{"formula": "one extra Ge atom in carbon-doped silicon oxide (SiCOH) with a 1:3 methyl-to-Si ratio", "case": "q = +2, ensemble mean over amorphous models, lowest-energy site in each", "xc": "r²SCAN", "remark": "this method missed its lab check; the glass is a bond-switching model", "d_min(Ge–X), X = any neighbouring atom [Å]": 2.07}
{"formula": "aluminium antimonide (AlSb)", "sg": "F-43m", "case": "Al-site Ge in the core of the 90° Al-core Shockley partial, Burgers vector 1/6⟨112⟩, line along ⟨110⟩, glide plane (111), core structure: glide set, with the double-period reconstruction, one defect per 17.5 Å of line", "xc": "r²SCAN", "d_min(Ge–X) in bulk, X = any neighboring atom, charge state +1 [Å]": 2.68, "net charge on the germanium atom from Löwdin population analysis, for the bulk defect with total charge +1 [e]": -0.04}
{"formula": "an extra Ge atom in amorphous La2O3", "case": "charge +2, mean over cells' lowest sites", "xc": "r²SCAN", "remark": "this method missed its lab check; a learned potential made the glass", "d_min(Ge–X), X = any neighbouring atom [Å]": 1.86}
{"formula": "gallium(III) antimonide (GaSb)", "sg": "F-43m", "case": "Sb-site Ge in the core of the 30° Sb-core Shockley partial, Burgers vector 1/6⟨112⟩, line along ⟨110⟩, glide plane (111), core structure: glide set, with its core atoms paired along the line, one defect per 17.3 Å of line", "xc": "r²SCAN", "d_min(Ge–X) in bulk, X = any neighboring atom, charge state -1 [Å]": 2.46, "net charge on the germanium atom from Löwdin population analysis, for the bulk defect with total charge -1 [e]": -0.10}